Calculated properties

HSE run on bixbyite In2O3 (Ia-3), N on O's site next to N on O's site, charge +2, spin 1, about C2 symmetry, nucleus: In with 5 O at 2.13 to 2.17 Å and 1 N at 2.43 Å, 2.43 Å from the atom with the most spin, mean of 2 alike finished: ¹¹⁵In nuclear quadrupole coupling constant = 165 MHz, nuclear quadrupole coupling asymmetry η = 0.46, ∫(ρ↑ − ρ↓) dV over the atom's Voronoi cell = 0.031 electrons, atomic s spin population ρ_s (PAW sphere) = 0.009 electrons, N_p↑ − N_p↓ in the atom's PAW sphere = 0.013 electrons, d-orbital spin population in the atom's PAW sphere = 0.008 electrons